We ran PBEsol on HSE06 geometries on Zr on La's site next to a vacancy of O in hexagonal La2O3 (P-3m1) (charge +2, spin 1/2, on the O site with 4 La at a mean 2.39 Å, about C3v symmetry, nucleus: La with 7 O at 2.35 to 2.79 Å, 3.72 Å from the atom with the most spin) (remark: hardly checked against measurements for such a metal; the orbital term is left out, and may be large; the isotropic part lacks core polarization) and found that its isotropic ¹³⁹La hyperfine coupling a is 46.0 MHz and its axial ¹³⁹La hyperfine coupling b (A∥ = a + 2b) is 3.57 MHz. We ran DD-PBE0 on HSE06 geometries on the lanthanum-tantalum pair (La(Zr)–Ta(Zr)) in baddeleyite (ZrO2) (charge -1, spin 1/2, about C1 symmetry, nucleus: La with 7 O at 2.27 to 2.46 Å, part of the defect, 3.38 Å from the atom with the most spin) (remark: hardly checked against measurements for such a metal; the isotropic part lacks core polarization) and found that its isotropic ¹³⁹La hyperfine coupling a is 0.47 MHz and its axial ¹³⁹La hyperfine coupling b (A∥ = a + 2b) is 0.59 MHz.